{"compound": "elementary step O₃* → O₂* + O* on O-covered Rh(111) with 6.0 preadsorbed O atoms per nm²", "system": "supercell area of 1.01 nm²", "method": "rev-vdW-DF2", "remark": "this method missed its lab check on clean surfaces' barriers", "reverse activation energy relative to the separately adsorbed products [eV]": 2.10, "saddle-point energy with respect to the gaseous reactant [eV]": -2.22}
{"compound": "the gas-phase ion-pair formation e⁻ + HfOF2 → HfF2⁺ + O⁻ + e⁻", "method": "ωB97M-V//ωB97X-D3(BJ)", "remark": "not checked against measurements", "thermochemical threshold Eth(0 K) [eV]": 13.03}